orthorhombic Ca-Mg-Au compound Ca2Mg5Au3 in Cmc21
functional: r2SCAN
remark: metallic, and in good metals electrons carry most of the heat
bulk modulus divided by modulus of rigidity: 2.71
longitudinal wave speed c_L: 3.69 km s⁻¹
transverse wave speed c_T: 1.83 km s⁻¹
average acoustic velocity: 2.06 km s⁻¹
Θ_D: 217 K
κ_L,min: 0.51 W m⁻¹ K⁻¹